{"formula": "the reaction Al(CH3CH(CH2)CH3)I2* → Al(CH3CH(CH2)CH3)I* + I* on Al-terminated Al3Ti(110)", "xc": "RPBE//rev-vdW-DF2", "remark": "this method puts whole depositions too far uphill; an adsorbate has partly split", "reaction energy (each species adsorbed separately) [eV]": -0.17}
{"formula": "the gas-phase reaction Rh(EtCp)(chd) → Rh(EtCp) + chd", "case": "chd: 1,3-cyclohexadiene", "xc": "a collision-limit estimate on r²SCAN-D4//PBE0-D3(BJ)", "remark": "not checked against measurements", "log10 of an upper bound on the high-pressure rate constant in s⁻¹ (200 °C)": -17.7, "log10 of an upper bound on the high-pressure rate constant in s⁻¹ (300 °C)": -10.9, "log10 of an upper bound on the high-pressure rate constant in s⁻¹ (400 °C)": -6.1}
{"formula": "cleavage of Al(CH3)2ClF* into Al(CH3)ClF* and CH3* on γ-TiAl(110) terminated by Al", "xc": "RPBE//rev-vdW-DF2", "activation barrier from the adsorbed reactant [eV]": 1.03}
{"formula": "clean W(110) vs. amorphous SiO2 with 4.1 OH/nm²", "case": "initial uptake of trimethylaluminium with no inhibitor, precursor gas at 10 Pa", "xc": "transition-state theory on rev-vdW-DF2//r²SCAN+rVV10 (no better than guessing on published processes)", "remark": "this method missed its lab check on sticking probabilities; first steps on ideal surfaces, not a film's selectivity; one patch of a glass that a learned potential made; the slab has a lower form; this approach missed its lab check on selectivity; uptake on W(110) may be too high", "log10 of the uptake rate on W(110) over that on SiO2 (150 °C)": 0.0, "log10 of the uptake rate on W(110) over that on SiO2 (250 °C)": 0.0, "log10 of the uptake rate on W(110) over that on SiO2 (350 °C)": 0.0}
{"formula": "Co grown pseudomorphically on Pd(110)", "xc": "r²SCAN+rVV10", "remark": "this method missed its lab check on wetting; the slab's magnetism may be an artefact; two layers have merged into one denser, buckled layer; the reference is hcp Co, though this method puts fcc lower", "energy per atom to add monolayer 3 from the unstrained bulk metal [eV]": -0.38}
{"formula": "gas-phase dissociation Mg(NH2)(NEtMe) → Mg(NH2) + NEtMe", "xc": "ωB97M-V//ωB97X-D3(BJ)", "remark": "not checked against measurements", "bond dissociation energy at 0 K [eV]": 3.02}
{"formula": "initially bare wurtzite ZnO(10-10), after adsorbing 4.5 HBr per nm²", "case": "1.34 nm² cell", "xc": "r²SCAN+rVV10", "mean Bader charge (added H bonded to 1 O) [e]": 0.60, "mean H-O bond length (added H bonded to 1 O) [Å]": 0.977}
{"formula": "Si–H bond scission by OH⁻(aq) in the Si(OSiH3)(SiH3)2–H cluster representing the native oxide of Si", "case": "associative attack at 1 molar etchant, with 3 more water molecules included explicitly", "xc": "ωB97M-V/C-PCM//B3LYP-D4", "remark": "this method missed its lab check; the change with temperature is unreliable; rough, as its top isn't a saddle", "log10 of the Eyring rate per bond in s⁻¹ (80 °C, 1 mol/L of etchant)": 5.1}
{"formula": "two-atom system of uncharged N and Tc in free space", "case": "lowest-lying state found, central collision (b = 0), energy in the centre-of-mass frame", "xc": "scalar-relativistic r²SCAN", "remark": "not checked against measurements", "distance of closest approach (at 1000 eV) [Å]": 0.421, "distance of closest approach (at 3000 eV) [Å]": 0.2736}
{"formula": "the second intermediate in the aqueous cleavage of the Si-O bond of SiH3-OSiH3 (a cluster model of hydrogen silsesquioxane) by acid hydrolysis with H3O⁺", "case": "3 further explicit waters, etchant at 1 mol/L, associative path; at this point: adduct", "xc": "ωB97M-V/SMD//B3LYP-D4", "Si-O Wiberg bond order (bond to the leaving group)": 0.41, "intrinsic atomic orbital charge on the central Si [e]": 0.97, "intrinsic atomic orbital charge on the leaving O [e]": -0.86}
{"formula": "zinc-blende InP", "sg": "F-43m", "case": "interstitial P, charge +2, spin 1/2, about C3v symmetry, nucleus: P with 4 In at 2.50 to 2.57 Å, 4.93 Å from the atom with the most spin, mean of 3 alike", "xc": "HSE06", "remark": "this charge is never the stable one; the isotropic part lacks core polarization", "isotropic ³¹P hyperfine coupling a [MHz]": 20.1, "axial ³¹P hyperfine coupling b (A∥ = a + 2b) [MHz]": 3.74}
{"formula": "α-cristobalite SiO2(101) surface with a single-silanol density of 4.9 nm⁻²", "case": "reaction O-H* + SiMe3(NMe2) → O-SiMe3* + HNMe2 (first ligand exchange), surface cell area 1.63 nm²", "xc": "r²SCAN+rVV10", "length of the new Si-O bond in the product [Å]": 1.66}
{"formula": "ZrO2 with the monoclinic P21/c structure and dual cation substitution by Ba (6.25%) and W (6.25%)", "case": "zero stress, one Zr28Ba2W2O64 special quasirandom structure (SQS)", "xc": "r2SCAN", "remark": "not checked against measurements", "mean optical permittivity": 4.85}
{"formula": "MoP", "sg": "P-6m2", "case": "freestanding 0.84-nm-thick (10-10)-oriented thin film, 6-atomic-layer slab, asymmetric termination, ordered Cl adsorption on the P-terminated top side at a coverage of 9.7 × 10¹⁴ atoms/cm²", "xc": "RPBE on rescaled r²SCAN geometries", "remark": "this method missed its lab check on elements' work functions", "work function (mean of the top and bottom faces) [eV]": 4.42}
{"formula": "amorphous In-Zn mixed oxide with a molar In-to-Zn ratio of 1:3", "case": "O atom (bonded to 1 In and 3 Zn; 2.97 Å from the defect) at an O vacancy (charge +2; the missing O was bonded to 2 In and 2 Zn; nearest metals Zn at 1.8 Å, Zn at 2.4 Å, In at 2.6 Å, Zn at 2.6 Å and In at 2.7 Å)", "xc": "r2SCAN", "remark": "such values missed their lab check; a learned potential made the glass", "quadrupole coupling C_Q of ¹⁷O [MHz]": -2.28, "field-gradient asymmetry η": 0.63}
{"formula": "MeCHO adsorbed on Ru(0001), with a full layer of H in fcc hollows", "case": "0.99 intact molecules per nm²", "xc": "r²SCAN+rVV10", "remark": "at best metastable, as a reacted form is lower in r2SCAN+rVV10", "deformation energy of the surface [eV]": 0.00, "deformation energy of the adsorbate [eV]": 0.00, "interaction energy of the deformed adsorbate and surface [eV]": -0.31, "nonlocal dispersion term of the adsorption energy [eV]": -0.21}